Q: What does BEEF-vdW give for CoNiPt2 (space group Pmm2) (remark: doubtful: it includes the strain energy of another functional's geometry)?
A: The energy relative to the Pmmm order with 17% unlike pairs is -4.133 meV/atom.